Simulation summary

Q: What does transition-state theory on r2SCAN+rVV10 give for a single N adatom on the Os(0001) surface (remark: this method missed its lab check on barriers)?
A: The surface-diffusion hop rate per path, lowest-barrier direction, 25 °C is 4.4e-05 s⁻¹, the surface-diffusion hop rate per path, lowest-barrier direction, 100 °C is 0.14 s⁻¹, the surface-diffusion hop rate per path, lowest-barrier direction, 250 °C is 1400 s⁻¹ and the surface-diffusion hop rate per path, lowest-barrier direction, 400 °C is 230000 s⁻¹.